First-principles data

We ran r²SCAN on Ba2ZrTiO6 in P4/mmm (+3% uniaxial strain along [110]) and found that its volume is 14.1 Å³/atom. We ran PBE on tetragonal Mg2GeZnO4 in P4mm and found that its mean electron mass is 0.42 m_e. When orthorhombic TaOTe in Cmmm (with the lattice vectors of TaOSe) is calculated with r²SCAN, the density of states within about 0.2 eV of the Fermi level is 0.445 states/eV per atom. We ran WC on trigonal AlGa2N2As in P3m1 (with the lattice vectors of Ga2AlN2P) and found that its density of states within about 0.4 eV of the Fermi level is 0.111 states/eV per atom. When orthorhombic VTi2HfO8 in Pmmm ([001] axis strained uniaxially by +2%) is calculated with PBEsol, the largest spin moment on one atom is 0.791 μB. When tetragonal ordered K0.8Na0.2Cl in I4/mmm (at 4 GPa) is calculated with PBE0, the computed band gap is 7.50 eV. When monoclinic Al3GaIn2N6 in Cm is calculated with HSE06@PBE, the computed smallest direct gap is 2.868 eV. When an ultrathin sheet of GeSb2SeTe3 (under an in-plane biaxial strain of -1.2%) is calculated with r²SCAN (remark: doubtful), the electron affinity is 4.35 eV. When tetragonal SnCdO2 in P4mm is calculated with LDA, the energy of formation is -1.16 eV/atom. We ran PET-OMAD-S (machine-learned potential) on tetragonal PbSnSeTe in P4/mmm ([001] axis strained uniaxially by -3%) and found that its volume is 29.1 Å³/atom. We ran GFN1-xTB (tight binding) on trigonal HfSi3C4 in P3m1 (at 15 GPa) and found that its volume is 11.7 Å³/atom. When tetragonal BaTiO3 in P4mm (+2% uniaxial strain along [100], other dimensions held) is calculated with r²SCAN (remark: doubtful), the shortest distance from O to its first shell of neighbours is 1.814 Å. We ran rigid-ion Morse (force field) on tetragonal ordered Zr0.5Ti0.5O2 in I-4m2 ([110] axis strained uniaxially by +2.4%) and found that its energy relative to the unstrained cell is 4.419 meV/atom and its uniaxial stress, positive in tension is 4.619 GPa. When tetragonal CaH2 in P42/mnm (at 16 GPa) is calculated with PBE, the lattice constant a is 4.341 Å, the lattice constant c is 3.631 Å, the density is 2.043 g/cm³, the mean distance to the nearest neighbour is 2.018 Å and the shortest distance from Ca to another atom is 2.018 Å. In experiments on CaH2 (orthorhombic, Pnma) at ambient pressure, the density is 1.9 g/cm³ (calculated from unit cell). When monoclinic AlIn2As3 in Cc is calculated with PBEsol (remark: doubtful: it includes the strain energy of another functional's geometry), the energy of formation is -0.27 eV/atom. When trigonal W3NbS4Se4 in P3m1 is calculated with LDA, the computed band gap is 0.00 eV.